Computed values

Calculations on Hf24 O64 Pb1 Si7 [No. 111] with DFT-r2SCAN yield a magnetic moment per atom of 0.00 Bohr magnetons per atom.
With DFT-r2SCAN, we obtain for Al3 Bi2 C5 Zr4 [No. 160] a magnetic moment per atom of 0.00 Bohr magnetons per atom.